{"formula": "SnHf2C MAX phase", "xc": "DFT-PBE", "cell volume per atom [Å3/atom]": 17.5}
{"formula": "Zr2PbBaO6", "sg": "Pmm2", "xc": "PW91", "cell volume per atom [Å3/atom]": 15.0}
{"formula": "WC-type CrC", "case": "-2% biaxial strain in the (0001) plane", "xc": "DFT-PBEsol", "cell volume per atom [Å3/atom]": 7.8}
{"formula": "Nb2Ti3N5", "sg": "I4/mmm", "xc": "MACE-MPA-0 (machine-learned potential)", "cell volume per atom [Å3/atom]": 10.1}